Compound; Space group; System; Functional; Remark; Result
SrLaMnAlO6; P63/mmc; -; r2SCAN+rVV10; -; "mass per unit volume 6.10 g cm⁻³; ΔE vs. competing phases 24 meV/atom; atomisation energy per atom 6.23 eV/atom"
NaBa2YTi4O12; P2/c; -; DFT-HSE06; -; "calculated band-gap energy (incl. SOC) 5.78 eV; mass per unit volume 4.10 g cm⁻³; ΔE vs. competing phases 20 meV/atom"
Li18Cd11Sn9AsHS39; P1; -; DFT-r2SCAN; -; "mass per unit volume 3.43 g cm⁻³; ΔE vs. competing phases 29 meV/atom; atomisation energy per atom 3.35 eV/atom"
YGe3; Cmcm; -; DFT (LDA); -; calculated band gap 0.00 eV
Zr25Pd3Ge12; I4/mcm; -; DFT-r2SCAN; -; volume per atom 19.8 Å³ per atom
PtGe2 (platinum digermanide); P21/c; single phosphorus impurity atom; DFT-r2SCAN; -; "dissolution energy of phosphorus -0.43 eV; E_sol(P) at the solubility limit 0.25 eV; P solute misfit volume ΔV -4.1 Å^3; excess of the dissolution enthalpy at saturation over its element-referenced value 0.68 eV"
Sr9In2As6Te3; C2/m; -; r2SCAN+rVV10; -; formation energy from the elements -1.42 eV/atom
Sc5Ir2O12(11-2); C2/m; -; DFT-r2SCAN; -; adsorption energy of the undissociated CH4 molecule with the r²SCAN meta-GGA -0.26 eV
BiIn2SbS6; Pmn21; -; r2SCAN+rVV10; -; "shear modulus G 19 GPa; modulus of elasticity 49 GPa"
HfSnO4; Cmmm; interstitial H atom (H_i); r2SCAN, against HSE06's band edges; -; "position of the defect's donor level below E_CBM 0.02 eV; distance of the deepest charge transition level from the closer band edge 0.02 eV; E_f(H_i⁺) at the VBM referenced to H2(g) -1.88 eV"
KAlSe2; I4/mcm; -; DFT-r2SCAN; -; formation energy from the elements -1.32 eV/atom
La3SiTe2(131); C2/c; -; r2SCAN+rVV10; -; work function 3.07 eV
CsMg4Al8P3Te12; I-4; -; DFT-r2SCAN; -; calculated Eg (direct) 2.13 eV
WAl12(110); Im-3; -; RPBE; -; nitrogen adsorption energy calculated with the RPBE functional -0.78 eV
As2O5 (arsenic anhydride); Pnma; -; DFT-HSE06; -; calculated band gap 2.98 eV
Cu2Se (dicopper selenide); P43212; (001) surface; DFT-r2SCAN; perhaps lowered by a distortion; γ_surf 0.31 J m-2
NaTa2In; P4/nmm; -; r2SCAN+rVV10; -; "mass per unit volume 9.40 g cm⁻³; ΔE vs. competing phases 168 meV/atom; atomisation energy per atom 5.07 eV/atom; density of states at the Fermi energy 0.73 per eV per atom"
BaSrScGaSnO3; P4/nmm; (203) surface; DFT-r2SCAN; -; γ_surf 0.66 J m-2
Cs2Ni(CN)4; I4/mcm; -; DFT-r2SCAN; -; formation energy from the elements -0.20 eV/atom
L12 ZrIr3; Pm-3m; -; r2SCAN, from the Fermi surface; -; mean plasma energy ħω_p 6.13 eV
Gd3TiO5N; Cmc21; -; DFT-HSE06; -; formation energy from the elements -3.17 eV/atom
Sr3PtZr2O9; P21/c; -; DFT-r2SCAN; -; formation energy from the elements -2.99 eV/atom
MnAuHg; Amm2; -; DFT-r2SCAN; -; volume per atom 18.9 Å³ per atom
Sc2Fe3Si5; P4/mnc; -; DFT-r2SCAN; -; compression modulus 159 GPa
MgTe; Fm-3m; interstitial H; the study of a defect (r2SCAN, against HSE06's band edges); -; E_f(defect) at EF = (EV + EC)/2 for the most favorable chemical potentials 1.59 eV
Fe6GaGe; Fm-3m; interstitial H; DFT-r2SCAN; -; "H binding energy (one added atom) 0.01 eV; relaxation volume of one H interstitial 1.8 Å^3; net cell magnetic moment change ΔM for one added H atom 0.44 Bohr magnetons; loss of net moment upon insertion of a single hydrogen atom -0.44 Bohr magnetons"
ScTaC2; R-3m; -; DFT-r2SCAN; -; volume per atom 11.7 Å³ per atom
Hf3Zr3W4N6S8Br4F2; P3; -; DFT-r2SCAN; -; compression modulus 35 GPa
Sr3Ge2(201); P4/mbm; -; DFT-r2SCAN; -; work function 2.91 eV
Ag2SbAsO6; Imma; -; DFT-r2SCAN; -; volume per atom 12.4 Å³ per atom
In4Sb3As; P-43m; interstitial H atom (H_i); the study of a defect (r2SCAN+rVV10, against HSE06's band edges); -; E_f(defect) at EF = (EV + EC)/2 for the most favorable chemical potentials 1.41 eV
SrLaTe2; P4/mmm; -; r2SCAN+rVV10; -; formation energy from the elements -1.91 eV/atom